Calculated properties

Co₂S₃O₈ in #15 by r2SCAN meta-GGA => maximum atom-resolved spin moment 2.710 μ_B